First-principles data

- Cs3BiV2O8 (P-3m1, No. 164): r2SCAN meta-GGA elastic constant (C11) 102 GPa, elastic constant (C12) 37.7 GPa, elastic constant (C13) 26.4 GPa, elastic constant (C33) 57.1 GPa, elastic constant (C44) 12.2 GPa, elastic constant (C14) -8.9 GPa
- Ba2P7Cl (P2_1/m, No. 11): r2SCAN+rVV10 elastic constant (C44) 15.2 GPa, elastic constant (C55) 22.8 GPa, elastic constant (C66) 16.2 GPa, elastic constant (C15) -4.5 GPa, elastic constant (C25) -0.3 GPa, elastic constant (C35) -0.7 GPa
- La5CO4 (I4/m, No. 87): r2SCAN meta-GGA elastic constant (C11) 229 GPa, elastic constant (C12) 78.5 GPa, elastic constant (C13) 66.1 GPa, elastic constant (C33) 234 GPa, elastic constant (C44) 54.2 GPa, elastic constant (C66) 65.3 GPa
- YNiRhGe2 (P4/nmm, No. 129): r2SCAN meta-GGA elastic constant (C11) 239 GPa, elastic constant (C12) 88.3 GPa, elastic constant (C13) 106 GPa, elastic constant (C33) 223 GPa, elastic constant (C44) 76.0 GPa, elastic constant (C66) 73.6 GPa
- La2GeO4(CO3) (P-1, No. 2): r2SCAN meta-GGA elastic constant (C24) 5.8 GPa, elastic constant (C25) -8.8 GPa, elastic constant (C26) 10.9 GPa, elastic constant (C34) 16.9 GPa, elastic constant (C35) -4.6 GPa, elastic constant (C36) 2.0 GPa
- Eu3Al2Ge4 (C2/m, No. 12): r2SCAN meta-GGA elastic constant (C46) 0.3 GPa
- Sr2CaAu (Cmcm, No. 63): r2SCAN meta-GGA elastic constant (C44) 2.0 GPa, elastic constant (C55) 11.0 GPa, elastic constant (C66) 7.6 GPa
- LaCu2In2 (C2/m): r2SCAN meta-GGA elastic constant (C11) 99.0 GPa, elastic constant (C12) 55.7 GPa, elastic constant (C13) 55.9 GPa, elastic constant (C22) 107 GPa, elastic constant (C23) 58.9 GPa, elastic constant (C33) 130 GPa
- Cr3Fe2N (P4_12_12, No. 92): r2SCAN meta-GGA elastic constant (C11) 239 GPa, elastic constant (C12) 55.7 GPa, elastic constant (C13) 91.8 GPa, elastic constant (C33) 217 GPa, elastic constant (C44) 123 GPa, elastic constant (C66) 105 GPa
- Mg2Ti3O8 (C2/m): r2SCAN meta-GGA elastic constant (C11) 248 GPa, elastic constant (C12) 67.0 GPa, elastic constant (C13) 111 GPa, elastic constant (C22) 324 GPa, elastic constant (C23) 124 GPa, elastic constant (C33) 257 GPa
- Hf4Cr4Si7 (I4/mmm, No. 139): r2SCAN meta-GGA elastic constant (C11) 297 GPa, elastic constant (C12) 75.3 GPa, elastic constant (C13) 64.7 GPa, elastic constant (C33) 286 GPa, elastic constant (C44) 112 GPa, elastic constant (C66) 99.7 GPa
- Ba4AuZn3 (Pmm2, No. 25): r2SCAN meta-GGA elastic constant (C44) 8.9 GPa, elastic constant (C55) 10.3 GPa, elastic constant (C66) 1.0 GPa
- C12H11ClO (Cc, No. 9): r2SCAN+rVV10 elastic constant (C46) 1.8 GPa
- La2C2S (C2/c, No. 15): r2SCAN meta-GGA elastic constant (C46) -13.0 GPa
- Y9Al3O2 (P-3m1, No. 164): r2SCAN meta-GGA elastic constant (C11) 134 GPa, elastic constant (C12) 44.9 GPa, elastic constant (C13) 38.7 GPa, elastic constant (C33) 141 GPa, elastic constant (C44) 39.0 GPa, elastic constant (C14) -7.2 GPa
- AlPO4 (C2, No. 5): r2SCAN meta-GGA elastic constant (C11) 20.0 GPa, elastic constant (C12) 5.7 GPa, elastic constant (C13) 4.6 GPa, elastic constant (C22) 45.4 GPa, elastic constant (C23) -5.6 GPa, elastic constant (C33) 32.1 GPa
- BaV2O2F8 (P-1): r2SCAN+rVV10 elastic constant (C24) 2.6 GPa, elastic constant (C25) -6.7 GPa, elastic constant (C26) 7.4 GPa, elastic constant (C34) 6.1 GPa, elastic constant (C35) 1.7 GPa, elastic constant (C36) -2.5 GPa
- Nb2PtZn (Pmmm, No. 47): r2SCAN meta-GGA elastic constant (C11) 369 GPa, elastic constant (C12) 140 GPa, elastic constant (C13) 93.8 GPa, elastic constant (C22) 292 GPa, elastic constant (C23) 176 GPa, elastic constant (C33) 291 GPa
- laurionite-type Ba(OH)Cl: r2SCAN meta-GGA elastic constant (C44) 22.1 GPa, elastic constant (C55) 24.8 GPa, elastic constant (C66) 16.7 GPa
- La2Pt3Al4Si2 (Cmmm, No. 65): r2SCAN meta-GGA elastic constant (C44) 56.4 GPa, elastic constant (C55) 45.4 GPa, elastic constant (C66) 54.5 GPa
- LaNi4Sn12 (Im-3): r2SCAN meta-GGA elastic constant (C11) 149 GPa, elastic constant (C12) 46.5 GPa, elastic constant (C44) 22.9 GPa
- Mn2ScTaO6 (P2_1/c, No. 14): r2SCAN+U elastic constant (C44) 79.0 GPa, elastic constant (C55) 82.5 GPa, elastic constant (C66) 93.4 GPa, elastic constant (C15) 4.7 GPa, elastic constant (C25) 4.6 GPa, elastic constant (C35) -6.9 GPa
- C10H8BrN3O2 (P-1, No. 2): r2SCAN+rVV10 elastic constant (C44) 6.6 GPa, elastic constant (C55) 3.8 GPa, elastic constant (C66) 3.0 GPa, elastic constant (C14) 1.6 GPa, elastic constant (C15) -0.5 GPa, elastic constant (C16) -0.5 GPa
- Ca2ScMoO6 (P2_1/c, No. 14): r2SCAN+U elastic constant (C46) -0.3 GPa
- La3Cu7Zn2 (R-3m, No. 166): r2SCAN meta-GGA elastic constant (C11) 103 GPa, elastic constant (C12) 58.4 GPa, elastic constant (C13) 72.5 GPa, elastic constant (C33) 146 GPa, elastic constant (C44) 39.2 GPa, elastic constant (C14) 3.7 GPa
- SrIr2Ge2 (I4/mmm, No. 139): r2SCAN meta-GGA elastic constant (C11) 241 GPa, elastic constant (C12) 82.7 GPa, elastic constant (C13) 58.4 GPa, elastic constant (C33) 122 GPa, elastic constant (C44) 70.4 GPa, elastic constant (C66) 99.9 GPa
- Mn3Fe(PO4)4 (Pm, No. 6): r2SCAN+U elastic constant (C46) 2.2 GPa
- SrCa2Zn9 (R-3m): r2SCAN meta-GGA elastic constant (C11) 98.2 GPa, elastic constant (C12) 39.7 GPa, elastic constant (C13) 33.2 GPa, elastic constant (C33) 124 GPa, elastic constant (C44) 40.6 GPa, elastic constant (C14) 0.5 GPa
- C12H8BrCuN2 (P-1, No. 2): r2SCAN+rVV10 elastic constant (C11) 19.2 GPa, elastic constant (C12) 6.0 GPa, elastic constant (C13) 10.6 GPa, elastic constant (C22) 14.5 GPa, elastic constant (C23) 5.7 GPa, elastic constant (C33) 25.5 GPa
- Li2NiW2O8 (P-1, No. 2): r2SCAN+U elastic constant (C45) 0.8 GPa, elastic constant (C46) 7.5 GPa, elastic constant (C56) -10.5 GPa
- ordered Ba0.8Ca0.2F2 (I4/m, No. 87): r2SCAN meta-GGA elastic constant (C11) 102 GPa, elastic constant (C12) 45.0 GPa, elastic constant (C13) 46.6 GPa, elastic constant (C33) 104 GPa, elastic constant (C44) 24.7 GPa, elastic constant (C66) 26.2 GPa
- MgV2O4 (P1): r2SCAN+U elastic constant (C44) 64.1 GPa, elastic constant (C55) 60.9 GPa, elastic constant (C66) 73.5 GPa, elastic constant (C14) 19.1 GPa, elastic constant (C15) -0.3 GPa, elastic constant (C16) 1.3 GPa